DFT results

| compound | symmetry | system | functional | result | expt. |
|---|---|---|---|---|---|
| trigonal potassium hexafluorogermanate | - | start: r²SCAN | GW (G0W0@r2SCAN) | calculated VBM–CBM gap 11.52 eV | - |
| NaCa3SnSb | Pmn21 | - | DFT (r2SCAN) | theoretical density 3.46 g/cc; energy relative to the most stable decomposition products 13 meV per atom; cohesive energy 3.04 eV atom⁻¹ | - |
| Y2MgZrSb2 | P-4m2 | - | DFT (r2SCAN) | E_form -0.86 eV atom⁻¹ | - |
| pyrite-type NiS2 | Pa-3 | - | DFT (r2SCAN) | highest magnetic moment on any atom 1.31 Bohr magnetons; saturation magnetisation μ_0M_s 0.00 T; magnetic energy difference ΔE = E_other − EFM (lowest-energy other order) -90 meV per magnetic atom | ordered moment 1.17 μB (for Ni) |
| LiSbSe2 | Cm | - | hybrid DFT (HSE06) | calculated VBM–CBM gap 0.29 eV | - |
| Ti2ZnC | R-3m | - | phonons alone in r2SCAN, at 300 K | r2SCAN electron mean free path at 300 K 5.1 nm | - |
| ordered Ta0.5Nb0.5O2Cl | P21/m | no spin | r2SCAN+rVV10 | theoretical density 4.69 g/cc; cohesive energy 6.24 eV atom⁻¹ | - |
| Zr4CuGe | I422 | - | DFT (r2SCAN) | theoretical density 7.06 g/cc; energy relative to the most stable decomposition products 28 meV per atom; cohesive energy 5.53 eV atom⁻¹; electronic DOS g(EF) 1.21 per eV per atom | - |
| BiCa3F4 | P4/mmm | - | r2SCAN+rVV10 | E_form -3.47 eV atom⁻¹ | - |
| tetragonal BiLaOS2 | - | - | r2SCAN+rVV10 | mean atomic volume 22.7 A^3/atom | - |
| Pb2BaI6 | P-62m | - | hybrid DFT (HSE06) | calculated smallest direct gap 2.42 eV | - |
| ZnTe | P6422 | - | DFT (r2SCAN) | E_form -0.41 eV atom⁻¹ | ZnTe (F-43m): formation enthalpy -28.1 kcal/mol (298 K) |
| MgSc3O | Pm-3m | - | DFT (r2SCAN) | mean atomic volume 18.0 A^3/atom | - |
| CsSnF3 | Cmcm | - | hybrid DFT (HSE06) | calculated VBM–CBM gap 3.33 eV | - |
| CoYBN | P4/nmm | - | DFT (r2SCAN) | calculated VBM–CBM gap 0.00 eV | - |
| Rb2BiS2F | P-3m1 | - | DD-r2SCANH with spin-orbit coupling | calculated VBM–CBM gap 2.14 eV | - |